Computed values

crystal, space group, functional, elastic constant C44 [GPa], Poisson's ratio (Hill average), longitudinal speed of sound in a polycrystal [km/s], transverse speed of sound in a polycrystal [km/s], elastic Debye temperature [K]
trigonal KCrOsO₆, P312, PET-OMat-S (machine-learned potential), 12.31, 0.300, 4.268, 2.280, 303.2